Calculated properties

[DFT (r2SCAN)] Ti2Pd2InSb (I-42d): Sb c-axis RMS displacement at 298 K = 0.076 Å, rms displacement of Sb perpendicular to c at 298 K = 0.075 Å
[DFT (r2SCAN)] CuPdP2O7 (C2/c): Cu rms displacement from equilibrium along a, ⟨u_a²⟩^(1/2), at 298 K = 0.074 Å, Cu rms displacement from equilibrium along b, ⟨u_b²⟩^(1/2), at 298 K = 0.102 Å, Cu c-axis RMS displacement at 298 K = 0.083 Å, Pd rms displacement from equilibrium along a, ⟨u_a²⟩^(1/2), at 298 K = 0.070 Å, Pd rms displacement from equilibrium along b, ⟨u_b²⟩^(1/2), at 298 K = 0.083 Å, Pd c-axis RMS displacement at 298 K = 0.079 Å
[r²SCAN+rVV10] GeTe2F12 (Pnnm): F rms displacement from equilibrium along a, ⟨u_a²⟩^(1/2), at 298 K = 0.170 Å, F rms displacement from equilibrium along b, ⟨u_b²⟩^(1/2), at 298 K = 0.167 Å, F c-axis RMS displacement at 298 K = 0.170 Å
[DFT (r2SCAN)] SrTi(PO4)2 (C2/c): Sr rms displacement from equilibrium along a, ⟨u_a²⟩^(1/2), at 298 K = 0.092 Å, Sr rms displacement from equilibrium along b, ⟨u_b²⟩^(1/2), at 298 K = 0.100 Å, Sr c-axis RMS displacement at 298 K = 0.103 Å, Ti rms displacement from equilibrium along a, ⟨u_a²⟩^(1/2), at 298 K = 0.075 Å, Ti rms displacement from equilibrium along b, ⟨u_b²⟩^(1/2), at 298 K = 0.067 Å, Ti c-axis RMS displacement at 298 K = 0.071 Å
[r²SCAN+U] iron(III) phosphite (P63/m): Fe c-axis RMS displacement at 298 K = 0.074 Å, rms displacement of Fe perpendicular to c at 298 K = 0.116 Å, H c-axis RMS displacement at 298 K = 0.181 Å, rms displacement of H perpendicular to c at 298 K = 0.171 Å, P c-axis RMS displacement at 298 K = 0.088 Å, rms displacement of P perpendicular to c at 298 K = 0.102 Å
[DFT (r2SCAN)] BaW2TeO9 (P21): Te rms displacement from equilibrium along a, ⟨u_a²⟩^(1/2), at 298 K = 0.077 Å, Te rms displacement from equilibrium along b, ⟨u_b²⟩^(1/2), at 298 K = 0.082 Å, Te c-axis RMS displacement at 298 K = 0.084 Å, O rms displacement from equilibrium along a, ⟨u_a²⟩^(1/2), at 298 K = 0.110 Å, O rms displacement from equilibrium along b, ⟨u_b²⟩^(1/2), at 298 K = 0.102 Å, O c-axis RMS displacement at 298 K = 0.100 Å
[DFT (r2SCAN)] lithium hexafluoroplatinate(IV) (P42/mnm): Li c-axis RMS displacement at 298 K = 0.110 Å, rms displacement of Li perpendicular to c at 298 K = 0.130 Å, Pt c-axis RMS displacement at 298 K = 0.073 Å, rms displacement of Pt perpendicular to c at 298 K = 0.079 Å, F c-axis RMS displacement at 298 K = 0.099 Å, rms displacement of F perpendicular to c at 298 K = 0.118 Å
[DFT (r2SCAN)] BaMg2V2O8 (R-3): O c-axis RMS displacement at 298 K = 0.095 Å, rms displacement of O perpendicular to c at 298 K = 0.088 Å
[DFT (r2SCAN)] lanthanum oxide (R-3c): La c-axis RMS displacement at 298 K = 0.084 Å, rms displacement of La perpendicular to c at 298 K = 0.075 Å, O c-axis RMS displacement at 298 K = 0.107 Å, rms displacement of O perpendicular to c at 298 K = 0.095 Å
[r²SCAN+rVV10] MgH4S2I2 (Cmm2): S rms displacement from equilibrium along a, ⟨u_a²⟩^(1/2), at 298 K = 0.163 Å, S rms displacement from equilibrium along b, ⟨u_b²⟩^(1/2), at 298 K = 0.175 Å, S c-axis RMS displacement at 298 K = 0.185 Å, I rms displacement from equilibrium along a, ⟨u_a²⟩^(1/2), at 298 K = 0.191 Å, I rms displacement from equilibrium along b, ⟨u_b²⟩^(1/2), at 298 K = 0.141 Å, I c-axis RMS displacement at 298 K = 0.136 Å
[DFT (r2SCAN)] Zn3TeS2 (Cc): Zn rms displacement from equilibrium along a, ⟨u_a²⟩^(1/2), at 298 K = 0.108 Å, Zn rms displacement from equilibrium along b, ⟨u_b²⟩^(1/2), at 298 K = 0.108 Å, Zn c-axis RMS displacement at 298 K = 0.110 Å, Te rms displacement from equilibrium along a, ⟨u_a²⟩^(1/2), at 298 K = 0.093 Å, Te rms displacement from equilibrium along b, ⟨u_b²⟩^(1/2), at 298 K = 0.093 Å, Te c-axis RMS displacement at 298 K = 0.097 Å
[r²SCAN+rVV10] lithium guanidinate (P21/c): N rms displacement from equilibrium along a, ⟨u_a²⟩^(1/2), at 298 K = 0.128 Å, N rms displacement from equilibrium along b, ⟨u_b²⟩^(1/2), at 298 K = 0.130 Å, N c-axis RMS displacement at 298 K = 0.107 Å, H rms displacement from equilibrium along a, ⟨u_a²⟩^(1/2), at 298 K = 0.176 Å, H rms displacement from equilibrium along b, ⟨u_b²⟩^(1/2), at 298 K = 0.184 Å, H c-axis RMS displacement at 298 K = 0.154 Å
[DFT (r2SCAN)] Ru2Sb3P (Pm): Ru rms displacement from equilibrium along a, ⟨u_a²⟩^(1/2), at 298 K = 0.057 Å, Ru rms displacement from equilibrium along b, ⟨u_b²⟩^(1/2), at 298 K = 0.057 Å, Ru c-axis RMS displacement at 298 K = 0.057 Å, Sb rms displacement from equilibrium along a, ⟨u_a²⟩^(1/2), at 298 K = 0.062 Å, Sb rms displacement from equilibrium along b, ⟨u_b²⟩^(1/2), at 298 K = 0.065 Å, Sb c-axis RMS displacement at 298 K = 0.065 Å
[DFT (r2SCAN)] AgZnAlF6 (P-31c): F c-axis RMS displacement at 298 K = 0.148 Å, rms displacement of F perpendicular to c at 298 K = 0.127 Å
[r²SCAN+U+rVV10] Ni(NO3)2·2H2O (P21/c): Ni rms displacement from equilibrium along a, ⟨u_a²⟩^(1/2), at 298 K = 0.093 Å, Ni rms displacement from equilibrium along b, ⟨u_b²⟩^(1/2), at 298 K = 0.098 Å, Ni c-axis RMS displacement at 298 K = 0.091 Å, N rms displacement from equilibrium along a, ⟨u_a²⟩^(1/2), at 298 K = 0.103 Å, N rms displacement from equilibrium along b, ⟨u_b²⟩^(1/2), at 298 K = 0.106 Å, N c-axis RMS displacement at 298 K = 0.098 Å
[r²SCAN+rVV10] Tl4PbI6 (Pbam): I rms displacement from equilibrium along a, ⟨u_a²⟩^(1/2), at 298 K = 0.166 Å, I rms displacement from equilibrium along b, ⟨u_b²⟩^(1/2), at 298 K = 0.156 Å, I c-axis RMS displacement at 298 K = 0.150 Å
[DFT (r2SCAN)] lithium orthotantalate (P2/c): O rms displacement from equilibrium along a, ⟨u_a²⟩^(1/2), at 298 K = 0.079 Å, O rms displacement from equilibrium along b, ⟨u_b²⟩^(1/2), at 298 K = 0.079 Å, O c-axis RMS displacement at 298 K = 0.078 Å
[DFT (r2SCAN)] Li2TaO3 (C2/m): Li rms displacement from equilibrium along a, ⟨u_a²⟩^(1/2), at 298 K = 0.166 Å, Li rms displacement from equilibrium along b, ⟨u_b²⟩^(1/2), at 298 K = 0.127 Å, Li c-axis RMS displacement at 298 K = 0.157 Å, Ta rms displacement from equilibrium along a, ⟨u_a²⟩^(1/2), at 298 K = 0.056 Å, Ta rms displacement from equilibrium along b, ⟨u_b²⟩^(1/2), at 298 K = 0.056 Å, Ta c-axis RMS displacement at 298 K = 0.068 Å
[r²SCAN+U] Cd2Mn3O8 (C2/m): Cd rms displacement from equilibrium along a, ⟨u_a²⟩^(1/2), at 298 K = 0.070 Å, Cd rms displacement from equilibrium along b, ⟨u_b²⟩^(1/2), at 298 K = 0.076 Å, Cd c-axis RMS displacement at 298 K = 0.078 Å, Mn rms displacement from equilibrium along a, ⟨u_a²⟩^(1/2), at 298 K = 0.065 Å, Mn rms displacement from equilibrium along b, ⟨u_b²⟩^(1/2), at 298 K = 0.058 Å, Mn c-axis RMS displacement at 298 K = 0.057 Å
[DFT (r2SCAN)] copper magnesium tin selenide (I-4): Cu c-axis RMS displacement at 298 K = 0.135 Å, rms displacement of Cu perpendicular to c at 298 K = 0.141 Å, Mg c-axis RMS displacement at 298 K = 0.120 Å, rms displacement of Mg perpendicular to c at 298 K = 0.122 Å, Sn c-axis RMS displacement at 298 K = 0.102 Å, rms displacement of Sn perpendicular to c at 298 K = 0.102 Å
[DFT (r2SCAN)] FeAl (P4/mmm): Fe c-axis RMS displacement at 298 K = 0.094 Å, rms displacement of Fe perpendicular to c at 298 K = 0.085 Å, Al c-axis RMS displacement at 298 K = 0.066 Å, rms displacement of Al perpendicular to c at 298 K = 0.095 Å
[r²SCAN+rVV10] YAgTeSe (Cmm2): Ag rms displacement from equilibrium along a, ⟨u_a²⟩^(1/2), at 298 K = 0.144 Å, Ag rms displacement from equilibrium along b, ⟨u_b²⟩^(1/2), at 298 K = 0.175 Å, Ag c-axis RMS displacement at 298 K = 0.185 Å, Y rms displacement from equilibrium along a, ⟨u_a²⟩^(1/2), at 298 K = 0.108 Å, Y rms displacement from equilibrium along b, ⟨u_b²⟩^(1/2), at 298 K = 0.099 Å, Y c-axis RMS displacement at 298 K = 0.103 Å
[DFT (r2SCAN)] Ni2ZrSb (P63/mmc): Ni c-axis RMS displacement at 298 K = 0.096 Å, rms displacement of Ni perpendicular to c at 298 K = 0.083 Å, Zr c-axis RMS displacement at 298 K = 0.066 Å, rms displacement of Zr perpendicular to c at 298 K = 0.072 Å, Sb c-axis RMS displacement at 298 K = 0.079 Å, rms displacement of Sb perpendicular to c at 298 K = 0.069 Å
[DFT (r2SCAN)] IrSiS (P21/c): Ir rms displacement from equilibrium along a, ⟨u_a²⟩^(1/2), at 298 K = 0.052 Å, Ir rms displacement from equilibrium along b, ⟨u_b²⟩^(1/2), at 298 K = 0.050 Å, Ir c-axis RMS displacement at 298 K = 0.052 Å, Si rms displacement from equilibrium along a, ⟨u_a²⟩^(1/2), at 298 K = 0.062 Å, Si rms displacement from equilibrium along b, ⟨u_b²⟩^(1/2), at 298 K = 0.059 Å, Si c-axis RMS displacement at 298 K = 0.059 Å
[DFT (r2SCAN)] delta′-strontium metasilicate: O rms displacement from equilibrium along a, ⟨u_a²⟩^(1/2), at 298 K = 0.095 Å, O rms displacement from equilibrium along b, ⟨u_b²⟩^(1/2), at 298 K = 0.101 Å, O c-axis RMS displacement at 298 K = 0.092 Å
[DFT (r2SCAN)] La3Ir (Pnma): La rms displacement from equilibrium along a, ⟨u_a²⟩^(1/2), at 298 K = 0.118 Å, La rms displacement from equilibrium along b, ⟨u_b²⟩^(1/2), at 298 K = 0.132 Å, La c-axis RMS displacement at 298 K = 0.130 Å, Ir rms displacement from equilibrium along a, ⟨u_a²⟩^(1/2), at 298 K = 0.100 Å, Ir rms displacement from equilibrium along b, ⟨u_b²⟩^(1/2), at 298 K = 0.180 Å, Ir c-axis RMS displacement at 298 K = 0.145 Å
[r²SCAN+U] Bi2NiMnO6 (C2/c): Mn rms displacement from equilibrium along a, ⟨u_a²⟩^(1/2), at 298 K = 0.059 Å, Mn rms displacement from equilibrium along b, ⟨u_b²⟩^(1/2), at 298 K = 0.057 Å, Mn c-axis RMS displacement at 298 K = 0.057 Å, O rms displacement from equilibrium along a, ⟨u_a²⟩^(1/2), at 298 K = 0.086 Å, O rms displacement from equilibrium along b, ⟨u_b²⟩^(1/2), at 298 K = 0.084 Å, O c-axis RMS displacement at 298 K = 0.087 Å
[DFT (r2SCAN)] parakeldyshite (Na2ZrSi2O7): Si rms displacement from equilibrium along a, ⟨u_a²⟩^(1/2), at 298 K = 0.067 Å, Si rms displacement from equilibrium along b, ⟨u_b²⟩^(1/2), at 298 K = 0.068 Å, Si c-axis RMS displacement at 298 K = 0.069 Å, O rms displacement from equilibrium along a, ⟨u_a²⟩^(1/2), at 298 K = 0.098 Å, O rms displacement from equilibrium along b, ⟨u_b²⟩^(1/2), at 298 K = 0.094 Å, O c-axis RMS displacement at 298 K = 0.096 Å
[DFT (r2SCAN)] Cu2BeGeSe4 (I-42m): Cu c-axis RMS displacement at 298 K = 0.116 Å, rms displacement of Cu perpendicular to c at 298 K = 0.121 Å, Be c-axis RMS displacement at 298 K = 0.106 Å, rms displacement of Be perpendicular to c at 298 K = 0.104 Å, Ge c-axis RMS displacement at 298 K = 0.088 Å, rms displacement of Ge perpendicular to c at 298 K = 0.087 Å
[DFT (r2SCAN)] Mg4ZrN4 (P-1): N rms displacement from equilibrium along a, ⟨u_a²⟩^(1/2), at 298 K = 0.083 Å, N rms displacement from equilibrium along b, ⟨u_b²⟩^(1/2), at 298 K = 0.082 Å, N c-axis RMS displacement at 298 K = 0.074 Å
[r²SCAN+rVV10] Al2SiTe (I-42d): Al c-axis RMS displacement at 298 K = 0.105 Å, rms displacement of Al perpendicular to c at 298 K = 0.106 Å, Si c-axis RMS displacement at 298 K = 0.096 Å, rms displacement of Si perpendicular to c at 298 K = 0.101 Å, Te c-axis RMS displacement at 298 K = 0.096 Å, rms displacement of Te perpendicular to c at 298 K = 0.095 Å
[DFT (r2SCAN)] sodium oxalate (P21/c): Na rms displacement from equilibrium along a, ⟨u_a²⟩^(1/2), at 298 K = 0.136 Å, Na rms displacement from equilibrium along b, ⟨u_b²⟩^(1/2), at 298 K = 0.120 Å, Na c-axis RMS displacement at 298 K = 0.123 Å, C rms displacement from equilibrium along a, ⟨u_a²⟩^(1/2), at 298 K = 0.109 Å, C rms displacement from equilibrium along b, ⟨u_b²⟩^(1/2), at 298 K = 0.101 Å, C c-axis RMS displacement at 298 K = 0.096 Å